1. La2MgAg in P4/mmm, no. 123: r2SCAN meta-GGA La 5d orbital occupancy per atom 2.5, centroid of the occupied La 5d PDOS (EF = 0) -1.28 eV, La 4f orbital occupancy per atom 0.1, centroid of the occupied La 4f PDOS (EF = 0) -0.93 eV, Ag 4d orbital occupancy per atom 9.7, centroid of the occupied Ag 4d PDOS (EF = 0) -4.76 eV
2. CoCu14Ga in Amm2, no. 38: r2SCAN meta-GGA Co 3d orbital occupancy per atom 7.9, centroid of the occupied Co 3d PDOS (EF = 0) -2.11 eV, Cu 3d orbital occupancy per atom 9.8, centroid of the occupied Cu 3d PDOS (EF = 0) -3.05 eV, Ga 4s orbital occupancy per atom 1.4, centroid of the occupied Ga 4s PDOS (EF = 0) -7.31 eV
3. LiNb10O18 in P2_1/c, no. 14: r2SCAN meta-GGA Nb 4d orbital occupancy per atom 3.0, centroid of the occupied Nb 4d PDOS (EF = 0) -4.70 eV, O 2p orbital occupancy per atom 4.9, centroid of the occupied O 2p PDOS (EF = 0) -5.83 eV
4. CaAuO2 in C2/m: r2SCAN meta-GGA Au 5d orbital occupancy per atom 9.1, occupied Au 5d band centre relative to the VBM -3.42 eV, O 2p orbital occupancy per atom 5.1, occupied O 2p band centre relative to the VBM -3.21 eV
5. Bi6GaO12 in R-3: r2SCAN meta-GGA Ga 4p orbital occupancy per atom 0.7, centroid of the occupied Ga 4p PDOS (EF = 0) -4.08 eV, O 2p orbital occupancy per atom 4.9, centroid of the occupied O 2p PDOS (EF = 0) -2.89 eV
6. KPu2F8 in C2/m: r2SCAN+U K 3p orbital occupancy per atom 6.0, centroid of the occupied K 3p PDOS (EF = 0) -12.90 eV, Pu 6d orbital occupancy per atom 1.0, centroid of the occupied Pu 6d PDOS (EF = 0) -6.17 eV, Pu 5f orbital occupancy per atom 4.8, centroid of the occupied Pu 5f PDOS (EF = 0) -2.28 eV
7. MoIr5 in P-62m, no. 189: r2SCAN meta-GGA Mo 4d orbital occupancy per atom 5.2, centroid of the occupied Mo 4d PDOS (EF = 0) -3.53 eV, Ir 5d orbital occupancy per atom 7.8, centroid of the occupied Ir 5d PDOS (EF = 0) -4.02 eV
8. Sr3Ca5Mn7FeO24 in Cm, no. 8: r2SCAN+U Mn 3d orbital occupancy per atom 4.8, centroid of the occupied Mn 3d PDOS (EF = 0) -4.26 eV, Fe 3d orbital occupancy per atom 5.6, centroid of the occupied Fe 3d PDOS (EF = 0) -5.81 eV, O 2p orbital occupancy per atom 5.1, centroid of the occupied O 2p PDOS (EF = 0) -2.58 eV
9. Sr2Ni4Ga3Ge in P-4m2: r2SCAN meta-GGA Ge 4s orbital occupancy per atom 1.5, centroid of the occupied Ge 4s PDOS (EF = 0) -8.61 eV, Ge 4p orbital occupancy per atom 3.1, centroid of the occupied Ge 4p PDOS (EF = 0) -3.03 eV
10. Zr5Ge3O in P6_3/mcm, no. 193: r2SCAN meta-GGA Zr 4d orbital occupancy per atom 3.0, centroid of the occupied Zr 4d PDOS (EF = 0) -2.42 eV, Ge 4s orbital occupancy per atom 1.3, centroid of the occupied Ge 4s PDOS (EF = 0) -9.19 eV, Ge 4p orbital occupancy per atom 3.0, centroid of the occupied Ge 4p PDOS (EF = 0) -3.05 eV
11. Sc3NiPd2Ga3 in P-62m, no. 189: r2SCAN meta-GGA Ga 4s orbital occupancy per atom 1.2, centroid of the occupied Ga 4s PDOS (EF = 0) -6.47 eV, Ga 4p orbital occupancy per atom 2.5, centroid of the occupied Ga 4p PDOS (EF = 0) -2.66 eV
12. GeSiS3 in P2_1/c, no. 14: r2SCAN+rVV10 Ge 4s orbital occupancy per atom 1.9, occupied Ge 4s band centre relative to the VBM -5.98 eV, Ge 4p orbital occupancy per atom 1.8, Si 3p orbital occupancy per atom 2.2, S 3p orbital occupancy per atom 4.5, occupied S 3p band centre relative to the VBM -2.86 eV
13. Sc4Rh5Zn in P4/mmm: r2SCAN meta-GGA Sc 3d orbital occupancy per atom 1.8, centroid of the occupied Sc 3d PDOS (EF = 0) -2.55 eV, Rh 4d orbital occupancy per atom 8.5, centroid of the occupied Rh 4d PDOS (EF = 0) -2.65 eV, Zn 3d orbital occupancy per atom 10, centroid of the occupied Zn 3d PDOS (EF = 0) -7.06 eV
14. Cs3KNa2As2 in P3m1: r2SCAN+rVV10 Cs 5p orbital occupancy per atom 5.9, occupied Cs 5p band centre relative to the VBM -9.57 eV, K 3p orbital occupancy per atom 6.0, occupied K 3p band centre relative to the VBM -15.05 eV, As 4s orbital occupancy per atom 1.8, occupied As 4s band centre relative to the VBM -8.44 eV
15. TaW4Ir5 in P4/mmm, no. 123: r2SCAN meta-GGA Ta 5d orbital occupancy per atom 4.0, centroid of the occupied Ta 5d PDOS (EF = 0) -2.77 eV, W 5d orbital occupancy per atom 4.9, centroid of the occupied W 5d PDOS (EF = 0) -3.27 eV, Ir 5d orbital occupancy per atom 7.8, centroid of the occupied Ir 5d PDOS (EF = 0) -3.62 eV
16. BiZr4N2S in P-6m2, no. 187: r2SCAN meta-GGA Bi 6s orbital occupancy per atom 1.6, centroid of the occupied Bi 6s PDOS (EF = 0) -11.66 eV, Bi 6p orbital occupancy per atom 3.4, centroid of the occupied Bi 6p PDOS (EF = 0) -3.32 eV, Zr 4d orbital occupancy per atom 2.8, centroid of the occupied Zr 4d PDOS (EF = 0) -3.14 eV
17. Hf4Nb2Sn3C3 in C2/c, no. 15: r2SCAN meta-GGA Hf 5d orbital occupancy per atom 3.0, Nb 4d orbital occupancy per atom 4.1, centroid of the occupied Nb 4d PDOS (EF = 0) -3.12 eV, Sn 5s orbital occupancy per atom 1.4, centroid of the occupied Sn 5s PDOS (EF = 0) -8.02 eV, Sn 5p orbital occupancy per atom 2.7
18. CsCuMnCl5 in C2/c, no. 15: r2SCAN+U+rVV10 Cl 3p orbital occupancy per atom 5.6, occupied Cl 3p band centre relative to the VBM -2.43 eV
19. YMgScS4 in Imma: r2SCAN meta-GGA Y 4d orbital occupancy per atom 1.8, Sc 3d orbital occupancy per atom 1.5, S 3p orbital occupancy per atom 5.0, occupied S 3p band centre relative to the VBM -1.80 eV
20. Sr6ZnAl2 in Immm, no. 71: r2SCAN meta-GGA Zn 3d orbital occupancy per atom 10, centroid of the occupied Zn 3d PDOS (EF = 0) -7.02 eV, Al 3p orbital occupancy per atom 3.2, centroid of the occupied Al 3p PDOS (EF = 0) -1.10 eV
21. Ba6SbP2Cl3 in C2/m: r2SCAN+rVV10 P 3p orbital occupancy per atom 5.0, occupied P 3p band centre relative to the VBM -0.85 eV, Cl 3p orbital occupancy per atom 5.8, occupied Cl 3p band centre relative to the VBM -5.03 eV
22. Ba2PtGa3 in Fmmm: r2SCAN meta-GGA Ba 5p orbital occupancy per atom 6.0, centroid of the occupied Ba 5p PDOS (EF = 0) -13.68 eV, Pt 5d orbital occupancy per atom 9.2, centroid of the occupied Pt 5d PDOS (EF = 0) -2.95 eV, Ga 4s orbital occupancy per atom 1.3, centroid of the occupied Ga 4s PDOS (EF = 0) -6.23 eV
23. CdPtSbO6 in P-31c: r2SCAN meta-GGA Sb 5p orbital occupancy per atom 1.0, centroid of the occupied Sb 5p PDOS (EF = 0) -5.05 eV, O 2p orbital occupancy per atom 5.0, centroid of the occupied O 2p PDOS (EF = 0) -3.20 eV
24. BaAg3Sn2 in C2/m: r2SCAN meta-GGA Ba 5p orbital occupancy per atom 6.0, centroid of the occupied Ba 5p PDOS (EF = 0) -13.81 eV, Ag 4d orbital occupancy per atom 9.8, centroid of the occupied Ag 4d PDOS (EF = 0) -4.88 eV, Sn 5s orbital occupancy per atom 1.6, centroid of the occupied Sn 5s PDOS (EF = 0) -7.32 eV
25. LaScMg2Ag4 in R-3m: r2SCAN meta-GGA La 5d orbital occupancy per atom 2.6, centroid of the occupied La 5d PDOS (EF = 0) -1.67 eV, La 4f orbital occupancy per atom 0.1, centroid of the occupied La 4f PDOS (EF = 0) -1.96 eV, Sc 3d orbital occupancy per atom 2.0, centroid of the occupied Sc 3d PDOS (EF = 0) -1.73 eV
26. PbLaO2Cl in P2_1/m, no. 11: r2SCAN meta-GGA Pb 6s orbital occupancy per atom 1.8, occupied Pb 6s band centre relative to the VBM -5.59 eV, Pb 6p orbital occupancy per atom 1.0, occupied Pb 6p band centre relative to the VBM -2.29 eV, La 5d orbital occupancy per atom 1.2, occupied La 5d band centre relative to the VBM -2.59 eV
27. MgRhIrGe in F-43m, no. 216: r2SCAN meta-GGA Ge 4p orbital occupancy per atom 3.0, centroid of the occupied Ge 4p PDOS (EF = 0) -5.40 eV
28. FeP4 (iron tetraphosphide) in C222_1, no. 20: r2SCAN meta-GGA Fe 3d orbital occupancy per atom 7.1, occupied Fe 3d band centre relative to the VBM -1.66 eV, P 3p orbital occupancy per atom 3.4, occupied P 3p band centre relative to the VBM -4.66 eV
29. Ti13Bi3 in Amm2, no. 38: r2SCAN meta-GGA Ti 3d orbital occupancy per atom 2.9, centroid of the occupied Ti 3d PDOS (EF = 0) -1.19 eV, Bi 6s orbital occupancy per atom 1.7, centroid of the occupied Bi 6s PDOS (EF = 0) -11.86 eV, Bi 6p orbital occupancy per atom 3.8, centroid of the occupied Bi 6p PDOS (EF = 0) -3.69 eV
30. C12H6Br2Cu2FeN8 in C2/c: r2SCAN+rVV10 Cu 3d orbital occupancy per atom 9.6, occupied Cu 3d band centre relative to the VBM -1.72 eV, Fe 3d orbital occupancy per atom 6.5, occupied Fe 3d band centre relative to the VBM -1.44 eV, C 2p orbital occupancy per atom 2.4, occupied C 2p band centre relative to the VBM -5.70 eV
31. Sc8IrGa2 in C2/m, no. 12: r2SCAN meta-GGA Sc 3d orbital occupancy per atom 1.8, centroid of the occupied Sc 3d PDOS (EF = 0) -1.47 eV, Ir 5d orbital occupancy per atom 8.0, centroid of the occupied Ir 5d PDOS (EF = 0) -3.18 eV, Ga 4s orbital occupancy per atom 1.3, centroid of the occupied Ga 4s PDOS (EF = 0) -6.63 eV
32. ZrNi5Si2 in Immm: r2SCAN meta-GGA Zr 4d orbital occupancy per atom 3.1, centroid of the occupied Zr 4d PDOS (EF = 0) -2.84 eV, Ni 3d orbital occupancy per atom 8.9, centroid of the occupied Ni 3d PDOS (EF = 0) -2.42 eV, Si 3p orbital occupancy per atom 3.1, centroid of the occupied Si 3p PDOS (EF = 0) -4.61 eV